freestanding (011)-oriented ZrO2 thin film 8 cation layers thick, cut from the ferroelectric orthorhombic Pca2_1 phase, polar axis along c, under +1.5% biaxial strain, 1 OH⁻ adsorbed on the positive surface and 1 H⁺ on the negative surface per 39 Å² cell | one-shot HSE06 on r2SCAN+rVV10 orbitals and geometries (remark: not checked against measurements) | surface energy (mean of both faces, relative to the equally strained crystal and free H2O at 0 K) 1.06 J m⁻² | energy relative to the bulk monoclinic (P21/c) phase without strain and free H2O at 0 K 404.5 meV per cation | energy of the corresponding bulk at the same strain with respect to unstrained monoclinic (P21/c) bulk 80.6 meV per cation
freestanding (011)-oriented HfO2 thin film 4 cation layers thick, cut from the ferroelectric orthorhombic Pca2_1 phase, c-axis polarization, 37 Å² cell, 3 H2O added to each surface, 1 H⁺ relocated from the positively poled to the negatively poled surface | LDA on r2SCAN+rVV10 geometries (remark: not checked against measurements) | surface energy (mean of both faces, relative to the crystal and free H2O at 0 K) -0.52 J m⁻² | energy measured from the monoclinic (P21/c) bulk and a reservoir of free H2O at 0 K -255.4 meV per cation | polymorph energy of the bulk from which the slab was cut, measured from the monoclinic (P21/c) bulk 48.6 meV per cation | cumulative H2O adsorption energy per cell on the initially bare film (negative if energetically favoured) -11.693 eV
freestanding (010)-oriented monoclinic Hf0.5Zr0.5O2 (P21/c) thin film with a thickness of 6 cation layers, 2 H2O adsorbed on each side of the slab per 27 Å² cell, alternating Hf and Zr cation planes | HSE06 on r2SCAN+rVV10 geometries (remark: the same calculation in r2SCAN+rVV10 missed its lab check) | surface energy (mean of both faces, relative to the crystal and free H2O at 0 K) -0.10 J m⁻² | mean H2O uptake energy per molecule, relative to the adsorbate-free film (negative if downhill) -1.203 eV